1. Ge2Hf in P3212, No. 153: DFT (r2SCAN) electronic DOS in a window of about ±0.4 eV centered on the Fermi energy 0.337 states/eV per atom